Calculated properties

crystal  space group  case  functional  remark  κph at T = 200 K [W m⁻¹ K⁻¹]  κph at T = 400 K [W m⁻¹ K⁻¹]  κph at T = 600 K [W m⁻¹ K⁻¹]
3C-SiC  F-43m  Ga on C's site, charge -1, no free-carrier scattering, 1e20 defects/cm³  HSE06 (partly with r2SCAN force constants) + T-matrix and Boltzmann transport  the same calculation in r2SCAN missed its lab check on dopants that give free carriers; the defect's scattering is probably a little low; may not be converged in the phonon mesh  298  169  122
C  Fd-3m  substitutional Rh, charge +1, no free-carrier scattering, 1e20 defects/cm³  HSE06 (partly with r2SCAN force constants) + T-matrix and Boltzmann transport  the same calculation in r2SCAN missed its lab check on dopants that give free carriers; from a small supercell, whose images affect the defect strongly  804  553  487